Calculations on the gas-phase reaction Zr(SiMe3)Cl3 → ZrCl3 + SiMe3 with PBE0-D3(BJ) yield a reactant Zr-Si distance to the leaving group of 2.720 Å, a total Wiberg-Mayer bond order to the dissociating ligand of 0.87, a compliance-based force constant of the bond that breaks of 111 N/m, a net charge on the dissociating ligand in the undissociated reactant from Bader analysis of -0.15 e and a D<sub>e</sub> (frozen fragment geometries) of 238 kJ/mol.